First-principles data

monoclinic ZrO2 in P21/c, Cl on O's site next to Ga on Zr's site, charge -1, spin 1/2, on the O site with 3 Zr at a mean 2.09 Å, about C1 symmetry, nucleus: Zr with 7 O at 2.05 to 2.30 Å, 3.29 Å from the atom with the most spin; HSE06 (remark: this charge is never the stable one); N↑ − N↓ in the atom's Voronoi cell: 0.039 electrons; s contribution to the site's PAW-sphere spin magnetisation: 0.003 electrons; d-orbital spin population in the atom's PAW sphere: 0.027 electrons
amorphous In-Ga-O with In:Ga = 3:1, In atom (bonded to 5 O; 2.49 Å from the defect) at interstitial H (charge -1; as a hydroxyl; nearest metals In at 2.5 Å, In at 2.5 Å, In at 2.6 Å, In at 2.8 Å and In at 3.2 Å); r2SCAN (remark: not checked against measurements; a learned potential made the glass; metals trap two of the electrons, and in HSE06 such forms are almost never as stable as charge +1; includes a lasting rearrangement of the glass; without the cell's charged background, about 0.2 eV higher per unit of positive charge; with the core hole its sign may differ); initial-state In 1s core-level binding energy shift relative to the In average in the defect-free film: -0.12 eV; initial-state chemical shift of the In 1s XPS binding energy from the same atom's defect-free value: 0.14 eV
amorphous InGaZnO4 surface at a coverage of 6.9 OH per nm², surface O atom (bonded to H and Ga, and to Zn of the adsorbate; donating an H bond to O; level with the adsorbate-free surface's top heavy atom) beside intact adsorbed ZnEt2, θ = 0.43 nm⁻²; r2SCAN ΔSCF on r2SCAN+rVV10 geometries (remark: its lab check passed, but had no case like this; one small patch, and a learned potential made the glass; the surface is metastable, as it has a lower form); BE(O 1s) relative to E_vac of the surface prior to adsorption (single-line experimental calibration): 536.72 eV; O 1s chemical shift referenced to the substrate's own O 1s line: 2.17 eV; ΔBE_initial(O 1s) vs. substrate peak: 0.85 eV; O 1s final-state shift vs. the substrate line: 1.32 eV
single interstitial Na atom in a-HfSiO4, q = +1, mean over supercells; HSE06 on r2SCAN geometries (remark: not checked against measurements; a learned potential made the glass; a lower path may be missing); diffusion barrier for 10 Å of travel starting at the global-minimum site: 1.56 eV